Calculations on an O atom (bonded to 1 In, 2 Ga and 1 Zn; 3.14 Å from the defect) at interstitial H (charge -1; as a hydroxyl; nearest metals Ga at 2.4 Å, Ga at 2.4 Å, In at 2.6 Å, In at 2.7 Å and In at 2.9 Å) in InGaZnO₄ quenched into the amorphous state at 3 K ps⁻¹ with r²SCAN (remark: not checked against measurements; a learned potential made the glass; metals trap two of the electrons, and in HSE06 such forms are almost never as stable as charge +1; without the cell's charged background, about 0.2 eV higher per unit of positive charge; with the core hole its sign may differ) yield an initial-state O 1s core-level shift (CLS) from the mean O binding energy in the defect-free film of 0.13 eV and a defect-induced initial-state shift in the O 1s binding energy of the same atom of 0.14 eV.